Calculated properties

C10H17NO3S (No. 2) by r2SCAN+rVV10 -> mean Bader effective charge QB of C -0.01 e, mean Bader effective charge QB of H 0.12 e, mean Bader effective charge QB of O -1.41 e, mean Bader effective charge QB of N -1.16 e, mean Bader effective charge QB of S 3.39 e
CaY3Ir (No. 11) by r²SCAN -> mean Bader effective charge QB of Ca 1.05 e, mean Bader effective charge QB of Y 0.69 e, mean Bader effective charge QB of Ir -3.10 e
RbTaTeO6 (No. 74) by r²SCAN -> mean Bader effective charge QB of Rb 0.92 e, mean Bader effective charge QB of Ta 3.08 e, mean Bader effective charge QB of Te 3.54 e, mean Bader effective charge QB of O -1.26 e
Sr2Mg3F10 (No. 12) by r²SCAN -> mean Bader effective charge QB of Sr 1.75 e, mean Bader effective charge QB of Mg 1.79 e, mean Bader effective charge QB of F -0.89 e
diamond (carbon) by r²SCAN -> mean Bader effective charge QB of C 0.00 e
lanthanum indate (LaInO3) (No. 11) by r²SCAN -> mean Bader effective charge QB of La 2.17 e, mean Bader effective charge QB of In 1.87 e, mean Bader effective charge QB of O -1.35 e
Pt2In14Ga3O8F15 (R-3) by r²SCAN -> mean Bader effective charge QB of Pt -1.37 e, mean Bader effective charge QB of In 1.37 e, mean Bader effective charge QB of Ga 2.01 e, mean Bader effective charge QB of O -1.32 e, mean Bader effective charge QB of F -0.80 e
VRuRh6 (No. 123) by r²SCAN -> mean Bader effective charge QB of V 1.28 e, mean Bader effective charge QB of Ru 0.26 e, mean Bader effective charge QB of Rh -0.26 e
NaFe2Mo2O8(OH)·H2O (Cm) by r2SCAN+U -> mean Bader effective charge QB of Na 0.91 e, mean Bader effective charge QB of Fe 1.54 e, mean Bader effective charge QB of Mo 2.75 e, mean Bader effective charge QB of O -1.14 e, mean Bader effective charge QB of H 0.65 e
Ca3IrGa3 (No. 12) by r²SCAN -> mean Bader effective charge QB of Ca 1.35 e, mean Bader effective charge QB of Ir -1.61 e, mean Bader effective charge QB of Ga -0.81 e
Ba4Ti3O10 (No. 139) by r²SCAN -> mean Bader effective charge QB of Ba 1.56 e, mean Bader effective charge QB of Ti 2.31 e, mean Bader effective charge QB of O -1.32 e
CaMgIrGe2 (I-4m2) by r²SCAN -> mean Bader effective charge QB of Ca 1.40 e, mean Bader effective charge QB of Mg 1.60 e, mean Bader effective charge QB of Ir -1.39 e, mean Bader effective charge QB of Ge -0.81 e